RuVO4 in P21/c / DFT (PBE) (remark: doubtful: it includes the strain energy of another functional's geometry) / energy of formation -1.6 eV/atom